Q: What does r2SCAN meta-GGA give for ScHf₄C₃N₂ (#166)?
A: The formation energy is -1.52 eV/atom.

Q: What does r2SCAN meta-GGA give for Ba₂In₄Ga₃Al (#115)?
A: The mean Bader basin volume (Ba) is 28.3 Å³, the mean Bader basin volume (In) is 28.2 Å³, the mean Bader basin volume (Ga) is 24.5 Å³ and the mean Bader basin volume (Al) is 20.5 Å³.

Task: estimate the r2SCAN meta-GGA result for Li₅Hg₄Pb (#123).
Answer: states at the Fermi level per eV per atom of its element (Hg 5d) 0.008, states at the Fermi level per eV per atom of its element (Pb 6s) 0.085 and states at the Fermi level per eV per atom of its element (Pb 6p) 0.60

Task: estimate the r2SCAN+U result for LiCoGaF₆ (#102).
Answer: nearest neighbours (Ga–F) 1.90 Å, nearest neighbours (Li–F) 2.01 Å and nearest neighbours (Co–F) 2.02 Å

Task: estimate the r2SCAN meta-GGA result for SrRh₂Ga₉ (#191).
Answer: resistivity times mean free path along worst axis 38.8 ×10⁻¹⁶ Ω m²

Task: estimate the r2SCAN+rVV10 result for C₆H₃KN₂O₄ (#9).
Answer: bulk over shear modulus 2.60, longitudinal sound speed 5.00 km/s, transverse sound speed 2.52 km/s, mean sound speed 2.82 km/s, Debye temperature 376 K and minimum lattice thermal conductivity 1.1 W/(m K)

Task: estimate the r2SCAN+rVV10 result for La4RhTe3 (P2/c).
Answer: mean Bader charge (La) 1.50 e, mean Bader charge (Rh) -2.01 e and mean Bader charge (Te) -1.33 e

Q: What does r2SCAN+U+rVV10 give for FeSn₂(BO₃)₂ (#12)?
A: The quadrupole coupling size (B) is 2.67 MHz and the highest NQR line (B) is 1.33 MHz.

Task: estimate the r2SCAN meta-GGA result for KYb(NH₂)₄ (#15).
Answer: sizes of spin moments (with spin-orbit coupling, Yb) 0.82 μB and net spin moment (with spin-orbit coupling) 0.92 μB per formula unit

Task: estimate the r2SCAN+U+rVV10 result for Tl₆Fe₃Cl₁₄ (#1).
Answer: nearest neighbours (Fe–Cl) 2.20 Å and nearest neighbours (Tl–Cl) 3.01 Å

Q: What does r2SCAN meta-GGA give for SrPdGeN (P4/nmm)?
A: The reflectance (450 nm) is 31 %, the reflectance (550 nm) is 31 %, the reflectance (633 nm) is 36 % and the reflectance (650 nm) is 37 %.

Q: What does r2SCAN meta-GGA give for LaNiPtZn (#160)?
A: The width of hyperbolic range is 0.00 eV and the mean interband ε2 from 800 to 2500 nm is 35.

Task: estimate the r2SCAN meta-GGA result for Ba2CaPt4In3 (P-4m2).
Answer: width of hyperbolic range 0.00 eV and mean interband ε2 from 800 to 2500 nm 32

Task: estimate the r2SCAN meta-GGA result for MgRh2Pt (Imma).
Answer: permittivity at 633 nm (ε1) -21 and permittivity at 633 nm (ε2) 18

Task: estimate the r2SCAN meta-GGA result for V₄Mo₃Ir (#123).
Answer: nearest neighbours (V–Mo) 2.63 Å and nearest neighbours (V–Ir) 2.64 Å

Task: estimate the r2SCAN meta-GGA result for VCoIr2 (P4/mmm).
Answer: mean Bader basin volume (V) 8.5 Å³, mean Bader basin volume (Co) 10.2 Å³ and mean Bader basin volume (Ir) 16.6 Å³

Q: What does r2SCAN+U give for ZnFeO₃ (#2)?
A: The elastic constant (C24) is -7.4 GPa, the elastic constant (C25) is -0.6 GPa, the elastic constant (C26) is 6.9 GPa, the elastic constant (C34) is 4.0 GPa, the elastic constant (C35) is 12.8 GPa and the elastic constant (C36) is 2.3 GPa.

Q: What does r2SCAN+rVV10 give for Rb2Yb2SbAs (P4mm)?
A: The electrons per atom (filled shells, Rb 4p) is 6.0, the band centre from the valence band top (filled shells, Rb 4p) is -13.30 eV, the electrons per atom (filled shells, Yb 5d) is 1.5, the electrons per atom (filled shells, Yb 4f) is 13.9, the band centre from the valence band top (filled shells, Yb 4f) is -0.07 eV and the electrons per atom (filled shells, Sb 5s) is 1.5.

Task: estimate the r2SCAN+rVV10 result for LiBiI₄ (#10).
Answer: shear modulus 7.8 GPa, Young's modulus 19.9 GPa, Poisson ratio 0.27, density 5.35 g/cm³, hydrostatic bulk modulus 14.3 GPa and universal anisotropy index 1.0

Q: What does r2SCAN meta-GGA give for TiPdZn₂ (#216)?
A: The colour CIELAB (L*) is 73, the colour CIELAB (a*) is 5, the colour CIELAB (b*) is 6 and the colour CIELAB (C*) is 8.

Task: estimate the r2SCAN meta-GGA result for HfFeCoSn (F-43m).
Answer: permittivity at 633 nm (ε1) 11 and permittivity at 633 nm (ε2) 14

Task: estimate the r2SCAN meta-GGA result for BaCa₄Mg₅ (#123).
Answer: reflectance (450 nm) 60 %, reflectance (550 nm) 61 %, reflectance (633 nm) 58 % and reflectance (650 nm) 58 %

Task: estimate the r2SCAN meta-GGA result for AgRuF₇ (#14).
Answer: shear modulus 6.2 GPa, Young's modulus 16.7 GPa, Poisson ratio 0.34, density 4.40 g/cm³, hydrostatic bulk modulus 16.6 GPa and universal anisotropy index 3.9

Q: What does r2SCAN meta-GGA give for In3GaSn2 (Cmmm)?
A: The resistivity times mean free path along worst axis is 21.7 ×10⁻¹⁶ Ω m².